Computed values

When Ni incorporated on the Co sublattice (NiCo) in Ca3ScCoO6 (R-3c) (1 of 4 replaced) is calculated with PBEsol, the total spin moment per cell is 1 μB and the max. atomic spin moment m_s is 0.739 μB.
We ran PBEsol on the (010) surface of V5Ge (Cmmm) (film 18.4 angstroms in thickness) and found that its electronic DOS in a window of about ±0.2 eV centered on the Fermi energy is 1.086 states/eV per atom.
We ran r2SCAN on the (001) surface of LaRhSn2 (Cmcm) (6.9 Å film) and found that its electronic DOS in a window of about ±0.2 eV centered on the Fermi energy is 0.693 states/eV per atom.
We ran r²SCAN+rVV10 on Hg incorporated on the In sublattice (HgIn) (12-fold site) in LaFeIn5 (P4/mmm) (1 of 20 replaced) (remark: not the ground state) and found that its substitutional energy is 0.1 eV.
When Ga incorporated on the Sn sublattice (GaSn) in Pd2CuSn (P4/mmm) (1 of 8 replaced) is calculated with r²SCAN+SOC (remark: doubtful: it includes the strain energy of another functional's geometry), the substitutional energy is -0.4 eV.
When the (010) surface of TiNiAl6 (C2/m) (3.9 Å film) is calculated with r2SCAN (remark: doubtful), the workfunction is 4.4 eV.
When Pt incorporated on the Ta sublattice (PtTa) in cubic Laves phase TaCr2 (1 of 8 replaced) is calculated with HSE06, the substitutional energy is -0.1 eV.
When Cu3In2 (P-3m1) is calculated with PBEsol, the heat of formation is 0.0 eV per atom.
We ran PBEsol on the (010) surface of MgPdF4 (Cmmm) (10.0 Å film) and found that its electronic DOS in a window of about ±0.2 eV centered on the Fermi energy is 0.757 states/eV per atom.
We ran LDA on the (100) surface of Hf2PdSi2 (Immm) (film 3.8 angstroms in thickness) (remark: doubtful: it includes the strain energy of another functional's geometry) and found that its γ_surf is 2.5 J m-2.
We ran r2SCAN on a neutral vacant Nb site (VNb) in Nb2Ni3Si (R-3m) (periodic cell with 24 atoms) and found that its electronic DOS in a window of about ±0.4 eV centered on the Fermi energy is 0.974 states/eV per atom.
When a neutral vacant Se site (VSe) (site 3 of 5) in SnPt2SSe5 (P3m1) (periodic cell with 36 atoms) is calculated with HSE06+D3(BJ), the calculated largest energy gap near the Fermi level is 0.653 eV and the calculated HOMO-LUMO gap is 0.653 eV.
When the (110) surface of Sr2Ru3O8 (C2/m) (10.8 Å film) is calculated with HISS, the calculated band gap is 2.8 eV.
We ran PBEsol on a neutral vacant B site (VB) (site 2 of 2) in InAl2B2As5 (P1) (periodic cell with 30 atoms) and found that its calculated HOMO-LUMO gap is 0.000 eV.
When the (010) surface of CsHg2GaSe4 (I222) (12.4 Å film) is calculated with PBEsol, the γ_surf is 0.1 J m-2.
We ran r2SCAN on MnCo4In3 (C2/m) and found that its V/N is 14 Å³/atom.